First-principles data

## La5InSe4 (space group I4/m), -1% uniaxial strain along [110]
PET-OMat-S (machine-learned potential) results
E_strain: 0.562 meV/atom
σ_uniaxial (tensile > 0): -0.609 GPa

## SnO2 (space group Fd-3m), +3% shear strain between [110] and [001]
DFT (PBEsol) results
E_strain: 2.977 meV/atom
shear stress τ: 2.131 GPa

## Y2Pd3ZnSi4 (space group P-4m2), -2% biaxial strain in the (001) plane
OFR2 results
remark: doubtful
E_strain: 2.013 meV/atom

## Li2ZnTi3O8 (space group P213), +1.6% biaxial strain in the (001) plane, other dimensions held
DFT (PBEsol) results
E_strain: 4.422 meV/atom
mean in-plane stress σ∥ (positive = tensile): 4.145 GPa

## wolframite-type GaTaO4, +2% biaxial strain in the (010) plane
PET-OMAD-S (machine-learned potential) results
E_strain: 8.970 meV/atom
mean in-plane stress σ∥ (positive = tensile): 6.697 GPa

## Ti4AlN3 (space group P63/mmc), +3% biaxial strain in the (10-10) plane
HSE06 hybrid DFT results
E_strain: 26.99 meV/atom
mean in-plane stress σ∥ (positive = tensile): 12.31 GPa

## TiTaCu5Pt (space group Pmm2), -3.6% biaxial strain in the (001) plane, other dimensions held
PET-MAD-S 1.6 (machine-learned potential) results
E_strain: 44.70 meV/atom
mean in-plane stress σ∥ (positive = tensile): -16.12 GPa

## Hg3Zn3Se4Te2 (space group P3m1), +3% biaxial strain in the (0001) plane, other dimensions held
DFT (PBEsol) results
E_strain: 15.41 meV/atom
mean in-plane stress σ∥ (positive = tensile): 3.057 GPa

## NiAs-type ScTe, -0.8% uniaxial strain along [11-20]
MACE-MPA-0 (machine-learned potential) results
E_strain: 0.282 meV/atom
σ_uniaxial (tensile > 0): -0.442 GPa

## Tl3AsS3 (space group R3m), +1.6% biaxial strain in the (0001) plane
SevenNet-0 (machine-learned potential) results
remark: doubtful: it relaxed to a cell whose proportions differ from the given one's by over 8%
E_strain: 0.316 meV/atom
mean in-plane stress σ∥ (positive = tensile): 0.119 GPa

## ordered SrAuP0.5As0.5 (space group P-6m2), -1.2% uniaxial strain along [11-20]
MACE-MPA-0 (machine-learned potential) results
E_strain: 1.091 meV/atom
σ_uniaxial (tensile > 0): -1.189 GPa

## ordered Ba0.5Sr0.5Se0.75Te0.25 (space group Pmmm), -1% biaxial strain in the (001) plane
SevenNet-0 (machine-learned potential) results
E_strain: 1.587 meV/atom
mean in-plane stress σ∥ (positive = tensile): -0.707 GPa

## BaRh3Zn2 (space group P6/mmm), -3.6% biaxial strain in the (0001) plane
DFT (PBEsol) results
E_strain: 35.33 meV/atom
mean in-plane stress σ∥ (positive = tensile): -9.124 GPa

## Mg2TiO4 (space group Imma), -2.4% biaxial strain in the (010) plane
rigid-ion Morse (force field) results
E_strain: 11.12 meV/atom
mean in-plane stress σ∥ (positive = tensile): -6.919 GPa

## Sn3Ge12Pb (space group P3m1), -1% uniaxial strain along [11-20]
r2SCAN meta-GGA results
E_strain: 0.780 meV/atom
σ_uniaxial (tensile > 0): -0.930 GPa

## Mg2V2O7 (space group P-1), +1.5% biaxial strain in the (001) plane
DFT (PBEsol) results
E_strain: 2.694 meV/atom
mean in-plane stress σ∥ (positive = tensile): 2.284 GPa

## ordered Sr3Al0.5In0.5O (space group Fm-3m), +1.5% biaxial strain in the (001) plane
PET-MAD-S 1.6 (machine-learned potential) results
E_strain: 2.932 meV/atom
mean in-plane stress σ∥ (positive = tensile): 1.083 GPa

## Ag4SnSiS2Te4 (space group Cm), +2.4% uniaxial strain along [010]
SevenNet-l3i5 (machine-learned potential) results
remark: doubtful: it relaxed to a cell whose proportions differ from the given one's by over 8%
E_strain: 0.902 meV/atom
σ_uniaxial (tensile > 0): 0.427 GPa

## Ir3Fe3Cu2 (space group Cmmm), -1.2% biaxial strain in the (001) plane
HSE06 hybrid DFT results
remark: doubtful
E_strain: 4.152 meV/atom
mean in-plane stress σ∥ (positive = tensile): -4.286 GPa

## delta-GaSe (space group P63mc), +2.4% uniaxial strain along [1-100]
PET-OMAD-S+D3(BJ) (machine-learned potential) results
E_strain: 3.433 meV/atom
σ_uniaxial (tensile > 0): 1.979 GPa

## Al2Te3 (space group I41md), +2.4% uniaxial strain along [110]
r2SCAN meta-GGA results
E_strain: 1.200 meV/atom
σ_uniaxial (tensile > 0): 0.475 GPa

## ordered Hg0.75Zn0.25S0.5Te0.5 (space group P3m1), +2.4% biaxial strain in the (0001) plane, other dimensions held
r2SCAN meta-GGA results
E_strain: 10.44 meV/atom
mean in-plane stress σ∥ (positive = tensile): 2.321 GPa

## Pb2YNbO6 (space group C2/m), +0.8% biaxial strain in the (001) plane
DFT (PBEsol) results
E_strain: 1.025 meV/atom
mean in-plane stress σ∥ (positive = tensile): 1.548 GPa

## Ge5Si10C (space group P3m1), -1% biaxial strain in the (0001) plane
PET-OMAD-S (machine-learned potential) results
E_strain: 2.465 meV/atom
mean in-plane stress σ∥ (positive = tensile): -2.022 GPa